Simulation summary

La₂GeI₂ (0001) on top of Sc₂S₃ (001) by r2SCAN+rVV10 with HSE06 band edges → barrier height for holes going from La₂GeI₂ to Sc₂S₃ 0.601 eV, barrier height for electrons going from Sc₂S₃ to La₂GeI₂ -0.695 eV
NiSb–InP (001) interface by r2SCAN → interface energy per unit area 0.865 J/m²
Na₃Sb (0001) on top of MnPS₃ (001) by r2SCAN+rVV10 with HSE06 band edges → barrier height for holes going from Na₃Sb to MnPS₃ 2.53 eV, barrier height for electrons going from MnPS₃ to Na₃Sb 0.435 eV
P-43m Cu3NbSe4(100) on I-42m Cu2CdSnS4(001) by r2SCAN+rVV10 with HSE06 band edges → barrier height for holes going from Cu₃NbSe₄ to Cu₂CdSnS₄ -0.230 eV, barrier height for electrons going from Cu₂CdSnS₄ to Cu₃NbSe₄ 0.849 eV
bilayer MnBi₂Te₄ by r2SCAN+rVV10 → normal stiffness per unit area 30.5 GPa/nm, interlayer shear stiffness 14.8 GPa/nm, interlayer gap between outermost atomic planes 3.07 Å
Pm-3m BaZrO3(100) on P63/mmc WSe2(0001) by r2SCAN+rVV10 → separation work 0.510 J/m², shortest nearest-neighbor distance across the interface 3.03 Å, interfacial dipole 0.0494 eV
Nb₃Ge (100) on top of Ni₂Si (001), lattice match 3 by r2SCAN+rVV10 → separation work 4.58 J/m², shortest nearest-neighbor distance across the interface 2.44 Å, contact potential difference Φ(Nb₃Ge) − Φ(Ni₂Si) -0.980 eV
Pm-3m TlBr(110) on R-3m Ba3P2O8(0001) by r2SCAN+rVV10 → separation work 0.401 J/m², shortest nearest-neighbor distance across the interface 2.71 Å, interfacial dipole 1.46 eV
BaNb₄O₆ (001) on top of NbO (100) by r2SCAN+rVV10 → separation work 4.04 J/m², shortest nearest-neighbor distance across the interface 2.10 Å, contact potential difference Φ(BaNb₄O₆) − Φ(NbO) -0.156 eV
bilayer ZnC₄H₂O₄(H₂O)₂ by r2SCAN+rVV10 → interfacial work of separation 0.613 J/m², interlayer shear stiffness 52.9 GPa/nm, interlayer gap between outermost atomic planes 0.702 Å
R-3m Sb2Te2Se(0001) on P42/mnm GeO2(100) by r2SCAN+rVV10 → separation work 0.235 J/m², shortest nearest-neighbor distance across the interface 3.17 Å, interfacial dipole -0.669 eV
ZrC–GaAs (110) interface by r2SCAN → interface energy per unit area 0.575 J/m²